| Compound | Case | Method | Remark | Result |
|---|---|---|---|---|
| the reaction Si2H6* → 2 SiH3* on Ni/Si-terminated NiSi(111) precovered with 8.6 CO per nm² | 1.16 nm² cell | r2SCAN+rVV10//rev-vdW-DF2 | the same calculation in rev-vdW-DF2 missed its lab check on clean surfaces' barriers; the surface itself rearranges; the layer rearranges into a higher form than its reference, and a lower one may exist; the saddle has no imaginary mode on a rigid slab; DFT didn't follow the whole path | activation energy of the reverse reaction from the separately adsorbed products 2.36 eV |
| dissociation of adsorbed SiH₃Cl into adsorbed SiH₂Cl and H on PF₃-precovered Co/Si-terminated CoSi(100) (4.3 PF₃/nm²) | 1.17 nm² cell | rev-vdW-DF2 | this method missed its lab check on clean surfaces' barriers | activation energy of the reverse reaction from the separately adsorbed products 0.13 eV; transition-state level on the energy profile, with the gas-phase reactant as zero -0.98 eV; transition-state destabilization relative to the clean surface, both energies referenced to the gas (positive = less stable) 0.25 eV |
| dissociation of adsorbed H₂ into 2 H adatoms on Mo(321) with N(CH₃)₂ preadsorbed at 3.6 nm⁻² | 1.11 nm² cell | RPBE//rev-vdW-DF2 | - | activation energy of the reverse reaction from the separately adsorbed products 1.35 eV; transition-state level on the energy profile, with the gas-phase reactant as zero 0.00 eV; transition-state destabilization relative to the clean surface, both energies referenced to the gas (positive = less stable) 0.24 eV |
| the reaction Ru(C6H6)(chd)* → Ru(cyclo[CCHCHCHCHCH])(chd)* + H* on Ru(0001) precovered with 7.5 CO per nm² | 1.59 nm² cell, chd: 1,3-cyclohexadiene | r2SCAN+rVV10//rev-vdW-DF2 | the same calculation in rev-vdW-DF2 missed its lab check on clean surfaces' barriers; an adsorbate's ring lies on the surface, and has nearly left its metal | activation energy of the reverse reaction from the separately adsorbed products 2.79 eV |